First-principles data

| Compound | Space group | Case | Method | Remark | Result | experimental value |
|---|---|---|---|---|---|---|
| trigonal Ba6NiCu | P-31c, No. 163 | - | hybrid DFT (HSE06) | doubtful: it includes the strain energy of another functional's geometry | formation energy from the elements 0.0 eV/atom | - |
| monoclinic SnPtS3Te | Cm, No. 8 | Te_Sn^0 (site 2 of 2), pure-element reservoirs, 24-atom supercell | HSE06+D3(BJ) | doubtful: it includes the strain energy of another functional's geometry | defect formation energy 2.0 eV | - |
| orthorhombic Sr2CuPAs | Cmc21, No. 36 | - | DFT-PBEsol | - | atomic volume 25 Å3/atom | - |
| pyrite-type SnO2 | Pa-3 | P substituting for Sn, 1 in 8 | SCAN+rVV10 | - | theoretical width of the largest electronic gap close to EF 1.030 eV; theoretical E_gap (HOMO-LUMO) 0.000 eV | undoped SnO2 (tetragonal): band gap = 3.6 eV (bulk value) |
| CsNiF3 | R3m | Co substituting for Ni (site 1 of 2), 1 in 6 | DFT-PBEsol | - | total magnetic moment per cell 5 μB; maximum site-projected spin moment 2.590 μB | - |
| rhombohedral RbK2LaBr6 | R3, No. 146 | K_i^0, 40-site supercell | AM05 | - | total magnetic moment per cell 1 μB; maximum site-projected spin moment 0.295 μB | - |
| orthorhombic Ga3PAs2 | C2221, No. 20 | As_Ga^0 (next to 2 As and 2 P), pure-element reservoirs, 24-atom supercell | DFT (LDA) | doubtful: it includes the strain energy of another functional's geometry | defect formation energy 2.2 eV | - |
| cubic Ti6Ir7Al16 | Fm-3m, No. 225 | Cd_Al (13-fold site), 1 of 16 replaced | DFT (r2SCAN) | - | ΔE_sub 1.9 eV | - |